- FeCo₅Ni₁₂ (Cmmm): HSE06 (remark: doubtful: it includes the strain energy of another functional's geometry) formation energy -0.1 eV/atom
- Ca₂NbN₃ (Cmc2₁), point defect C_N (5-fold site), dopant: C, 5.56%: r2SCAN computed widest gap near the Fermi level 1.738 eV, computed gap between filled and empty levels 0.916 eV
- BaPdGe(001) surface (P2₁3), 13.5 Å thick: r2SCAN+D3(BJ) density of states within about 0.2 eV of the Fermi level 0.485 states/eV per atom
- PtNi₅(101̄0) surface (P3̄m1), 8.9 Å thick: r2SCAN surface energy 2.1 J/m2
- Zn₄S₃Se (R3m): OFR2 computed widest gap near the Fermi level 1.704 eV, computed gap between filled and empty levels 1.704 eV
- SnPtO₄(100) surface (Cmmm), 16.3 Å thick: HSEsol computed smallest direct gap 1.078 eV
- InGa₂AlO₆(001) surface (C2/c), 10.4 Å thick: HSE06 electron affinity 4.5 eV
- LiSrP (P-6m2), Bi substituting for Sr, 1 in 8: PBEsol substitution energy 2.3 eV
- InSn₃(112̄0) surface (P6̄m2), 8.2 Å thick: PBEsol work function 4.0 eV
- La₄PSe₂S (I4/mmm): r2SCAN volume 28 Å³/atom
- TaSi₃C₄ (Amm2), point defect Liᵢ⁰, 32-atom cell, μ_i = μ_i(pure element): SevenNet-0 (machine-learned potential) formation energy 0.6 eV
- Sn2NiF6 (P-3), (10-10) surface, 10.1 Å film: r2SCAN+rVV10 largest spin moment on one atom 1.733 μB
- Al₁₄GeP₁₀Sb₅ (C2): PBEsol (remark: doubtful: the moment doesn't fit the electron count, so bands are partly filled on this k-mesh) largest spin moment on one atom 0.078 μB
- dihafnium nitride (Hf₂N) (Pnnm), point defect Hᵢ⁰, 24-atom simulation cell, N-rich chemical potentials: r2SCAN formation energy -0.5 eV
- L12 Pd₃Ag(111) surface, 9.0 Å thick: HSE06 computed band gap 0.0 eV
- osmium(IV) chloride (OsCl₄) (Cmmm), point defect Bi_Os, sublattice concentration 1/6: r2SCAN+D3(BJ) net spin moment of the cell 3 μB, largest spin moment on one atom 1.334 μB
- Sc₃CoAu₂ (P4/mmm), point defect Au_Sc⁰ (14-fold site), 24-atom cell, μ_i = μ_i(pure element): PET-OMat-S (machine-learned potential) formation energy 0.9 eV
- RhCo (P4mm): PBEsol density of states within about 0.2 eV of the Fermi level 1.419 states/eV per atom, spin polarisation near the Fermi level -6.97 %, shear modulus (Hill average) 134.8 GPa, Young's modulus (Hill average) 341.4 GPa, elastic constant C11 452.5 GPa, elastic constant C12 105.7 GPa
- TiWPt₂Si₄ (P4/mmm), point defect V_W⁰, 32-site supercell: r2SCAN-L density of states within about 0.4 eV of the Fermi level 0.487 states/eV per atom
- PtTa₂Se₆ (C2/m): r2SCAN+rVV10 density of states within about 0.2 eV of the Fermi level 0.153 states/eV per atom
- Cd₂HgZn₂Se₅(112̄0) surface (R3m), 6.3 Å thick: SG4 ionization potential 5.5 eV
- TaNb₃Al₁₂ (P2/m), point defect Ga_Al (site 1 of 6), sublattice concentration 1/24: PBEsol substitution energy 0.0 eV
- A15 elemental chromium, point defect Zr_Cr (12-fold site), sublattice concentration 1/32: optB88-vdW (remark: doubtful: it includes the strain energy of another functional's geometry) substitution energy 2.1 eV
- Mn₂Fe₃Al₃ (Immm): PBEsol volume 11 Å³/atom
- RuCo₂GeSi₂ (P4mm): PET-OMat-S (machine-learned potential) elastic constant C44 46.43 GPa, Poisson's ratio (Hill average) 0.379, longitudinal speed of sound in a polycrystal 5.456 km/s, transverse speed of sound in a polycrystal 2.411 km/s, elastic Debye temperature 353.3 K
- Ni6In2C (Fm-3m), (111) surface, 13.0 Å film: HISS (remark: doubtful: it includes the strain energy of another functional's geometry) surface energy 1.6 J/m2
- IrCoAl2 (P4/mmm), (110) surface, 4.1 Å film: r2SCAN surface energy 2.3 J/m2
- Ba₅Al₅P (P6̄m2), point defect Y_Ba (9-fold site), sublattice concentration 1/15: r2SCAN density of states within about 0.4 eV of the Fermi level 0.388 states/eV per atom
- Ti₂Nb₂CN₃(010) surface (C2/m), 4.6 Å thick: PET-OMat-S (machine-learned potential) surface energy 2.6 J/m2
- In2AlGaO6 (Cm): MACE-MPA-0+D3(BJ) (machine-learned potential) volume 13 Å³/atom
- BaRh₂GaAs (I4mm): r2SCAN lattice constant a 4.201 Å, lattice constant c 12.10 Å, density 7.586 g/cm³, mean distance to the nearest neighbour 2.629 Å, shortest distance between two atoms 2.422 Å
- Co4PtNi3 (R3m): r2SCAN volume 11 Å³/atom